First-principles data

rev-vdW-DF2 run on Al(N(CH3)2) adsorbed on Al-terminated RuAl(100) finished: shortest bond from adsorbate Al to surface Al = 2.74 Å, shortest bond from adsorbate N to surface Al = 2.00 Å, Al-N bond length within the adsorbate = 2.03 Å, C-N bond length within the adsorbate = 1.48 Å
rev-vdW-DF2 run on Al(Me-amd)I2 adsorbed on Al/Sc-terminated Al3Sc(111), Me-amd: N,N'-dimethylacetamidinate (remark: an adsorbate has partly split; some starts fell apart, so it may be short-lived) finished: shortest bond from adsorbate Al to surface Al = 2.82 Å, shortest bond from adsorbate Al to surface Sc = 2.98 Å, shortest bond from adsorbate N to surface Sc = 2.42 Å, shortest bond from adsorbate I to surface Sc = 2.95 Å, shortest bond from adsorbate I to surface Al = 2.96 Å, longest Al-N bond length within the adsorbate = 2.00 Å
rev-vdW-DF2 run on Al(CH3CH(CH3)O)(N(CH3)2)2 adsorbed on Al-terminated γ-TiAl(110) finished: shortest bond from adsorbate Al to surface Al = 2.66 Å, shortest bond from adsorbate Al to surface Ti = 2.81 Å, shortest bond from adsorbate O to surface Al = 1.91 Å, shortest bond from adsorbate N to surface Al = 2.10 Å, C-C bond length within the adsorbate = 1.52 Å, Al-O bond length within the adsorbate = 1.87 Å
rev-vdW-DF2 run on Al(N(CH3)2)2(iPr-amd) adsorbed on Al-terminated θ-CuAl2(001), iPr-amd: N,N'-diisopropylacetamidinate finished: shortest bond from adsorbate Al to surface Al = 2.96 Å, shortest bond from adsorbate N to surface Al = 2.03 Å, Al-C bond length within the adsorbate = 2.42 Å, longest C-C bond length within the adsorbate = 1.54 Å, longest Al-N bond length within the adsorbate = 2.06 Å, longest C-N bond length within the adsorbate = 1.49 Å
rev-vdW-DF2 run on Al(N(CH3)2)3F(ads) on Al3Ta(110) (Al termination) finished: shortest bond from adsorbate Al to surface Al = 3.04 Å, shortest bond from adsorbate N to surface Al = 2.03 Å, longest Al-N bond length within the adsorbate = 2.05 Å, longest C-N bond length within the adsorbate = 1.49 Å, Al-F bond length within the adsorbate = 1.71 Å